Simulation summary

triclinic BrCd2Cl5Li2 in P1, triclinic was studied in r2SCAN+rVV10, where its calculated minimum direct band gap equals 3.602 eV.
tetragonal AlCaCu2Ga in I-4m2, tetragonal was studied in DFT (PBEsol), where its electrical resistivity at 300 K equals 9.5 μΩ·cm.
Within PBEsol+DMFT, FeSi-type ruthenium monosilicide in P213, cubic is found to have a maximum dynamically screened moment of a d shell in the paramagnetic state of 0.060 Bohr magnetons and a max. d-shell μ_inst of 1.419 Bohr magnetons.
trigonal Pb2Se3Zn in P-3m1, trigonal was studied in vdW-DF-C09 (remark: without LO-TO splitting), where its ω_max(Γ) equals 165 cm^-1.
Within MACE-MPA-0 (machine-learned potential), tetragonal Ir2ScZr in P4/mmm, tetragonal (remark: doubtful: it relaxed to a cell whose proportions differ from the given one's by over 8%) is found to have a modulus of rigidity (Hill average) of 35.16 GPa, an E_Hill of 98.27 GPa, an elastic tensor component C11 of 175.2 GPa, an elastic tensor component C12 of 137.7 GPa, an elastic tensor component C13 of 164.3 GPa and an elastic tensor component C33 of 199.9 GPa.
LaCoNiP2 in I-4m2 (-1% biaxial strain in the (001) plane) was studied in DFT (PBEsol) (remark: without LO-TO splitting), where its ω_max(Γ) equals 357 cm^-1.
Within DFT (PBEsol), tetragonal AgCuS4Sc2 in I-42m, tetragonal is found to have an atomic volume of 21.6 Å³/atom.
Within DFT (PBEsol), orthorhombic CSi6Sn3 in Imm2, orthorhombic (+1% (001) biaxial strain) is found to have an atomic volume of 21.8 Å³/atom.
Within PET-MAD-S 1.6 (machine-learned potential), rhombohedral NaRhSSe in R3m, rhombohedral (remark: without LO-TO splitting) is found to have an ω_max(Γ) of 305 cm^-1.
Within DFT (LDA), α-calcium (uniaxially strained by +3% along [111], zero transverse strain) is found to have an ab-plane ρ × λ of 12.46 10⁻¹⁶ Ω m², a ρλ along the c-axis of 15.54 10⁻¹⁶ Ω m², a ΔE vs. the undeformed cell of 3.553 meV per atom and a uniaxial stress (tension positive) of 1.122 GPa.
Within PET-OMat-S (machine-learned potential), trigonal AsIn4PSb2 in P3m1, trigonal is found to have an elastic tensor component C44 of 17.15 GPa, a νH of 0.293, a Vickers hardness (empirical model) of 3.027 GPa, a speed of sound (longitudinal, polycrystalline) of 3.625 km/s, a transverse sound velocity vt of the polycrystalline aggregate of 1.963 km/s and a θD from the mean sound velocity of 204.8 K.
BaCaIn2Al2Te8 in P422 (-3% biaxial strain in the (001) plane, other dimensions held) was studied in hybrid DFT (HSE06), where its calculated minimum direct band gap equals 1.701 eV.
trigonal ordered AlP0.5As0.5 in P3m1, trigonal (P = 0.5 GPa) was studied in DFT (r2SCAN) (remark: without LO-TO splitting), where its ω_max(Γ) equals 422 cm^-1.
trigonal Cd3S2Se4Zn3 in P3m1, trigonal was studied in r2SCAN+rVV10, where its mh* (harmonic average over directions) equals 0.379 m0.
TiNi2Sn in Fm-3m was studied in PET-OMat-S (machine-learned potential) (remark: without LO-TO splitting), where its ω_max(Γ) equals 210 cm^-1.
Within DFT (PBEsol), trigonal F6KNaTi in P312, trigonal (+2% (10-10) biaxial strain) is found to have a calculated bandgap energy of 5.14 eV.